Within PBEsol, SrPtPb (P213) (-1.5% biaxial strain in the (001) plane) is found to have a DOS within ~0.4 eV of EF of 0.528 states/eV per atom, a total energy per atom referenced to zero strain of 2.935 meV/atom and a mean in-plane normal stress in the tension-positive convention of -1.035 GPa.